Cu [Fm-3m], pair of substitutional Ni and Cl atoms on the Cu sublattice, 108-site cell, d_pair = 4.41 Å, site-to-site distance 4.37 Å, 2 host neighbors in common
functional: r2SCAN meta-GGA
closest Cl-Cu contact: 2.60 Å
off-center displacement of Cl: 0.03 Å